First-principles data

formula & case & theory & remark & C_Q (e²qQ/h) of ⁷¹Ga [MHz] \\
\hline
a-InGaZnO$_4$ model prepared by cooling at 3 K/ps & Ga atom (bonded to 4 O; 4.00 Å from the defect) at an O vacancy (charge 0; the missing O was bonded to 2 In, 1 Ga and 1 Zn; nearest metals Ga at 1.5 Å, Zn at 1.8 Å, In at 2.0 Å, In at 2.5 Å and Zn at 3.3 Å) & HSE06 on r²SCAN geometries & such values missed their lab check; a learned potential made the glass & 13.0 \\